Ti₂IrGe₂ (C2/m), antimony-for-germanium substitution (4-fold site), site fraction 1/12
functional: DFT-r2SCAN
a: 9.670 Å
cell parameter along the b axis: 3.930 Å
unit-cell edge length c: 9.522 Å
avg. dopant–NN distance (4 neighbors): 2.584 Å
relative change in volume per atom: 1.720 %

BaPt₄In (F4̄3m)
functional: optB88-vdW
remark: doubtful
density of states within about 0.4 eV of the Fermi energy: 0.363 states/eV per atom

CsLiI2 (P4/nmm)
functional: evGW0@PBEsol
calculated lowest direct band-gap energy E_dir: 5.825 eV

MgTiPd₁₄ (P4/mmm)
functional: LAK
density of states within about 0.4 eV of the Fermi energy: 0.936 states/eV per atom

Pd₄GeSe₈ (R3̄m)
functional: vdW-DF-C09
density of states within about 0.4 eV of the Fermi energy: 0.458 states/eV per atom

GaSF (P3m1), two-dimensional structure, 2-layer-thick film
functional: rVV10
remark: doubtful
CBM depth below vacuum: 4.03 eV

TiV₅S₆ (P3̄1m)
functional: PET-OMat-S (machine-learned potential)
Debye temperature from elastic constants: 646.7 K

SrCuPtGe₂ (I4̄m2)
functional: DFT-r2SCAN
a: 4.323 Å
unit-cell edge length c: 10.32 Å
theoretical density: 8.466 g/cc
average nearest-neighbour interatomic distance: 2.665 Å
minimum interatomic distance: 2.498 Å

Pb₃Sn₂Se₄Te (R3m), (112̄0)-oriented surface, slab thickness = 6.5 Å
functional: DFT-PBEsol
CBM depth below vacuum: 4.06 eV

CuPtF₆ (R3̄), bismuth-for-platinum substitution, site fraction 1/4
functional: DFT-r2SCAN
density of states within about 0.4 eV of the Fermi energy: 0.241 states/eV per atom
degree of spin polarisation around E_F: -84.18 %
net spin magnetisation per cell: 5 Bohr magnetons
maximum atom-resolved spin moment: 0.887 Bohr magnetons

LiSrP (P6₃/mmc), (112̄0)-oriented surface, slab thickness = 8.7 Å
functional: DFT-HSE06
CBM depth below vacuum: 2.04 eV

chalcopyrite cadmium silicon arsenide (I4̄2d), thallium-for-cadmium substitution, x_Tl = 25%
functional: LAK
calculated width of the largest electronic gap close to E_F: 0.335 eV
calculated HOMO-LUMO gap: 0.000 eV
experiment: undoped CdSiAs2 (chalcopyrite, I-42d): band gap = 1.55 eV (at Γ)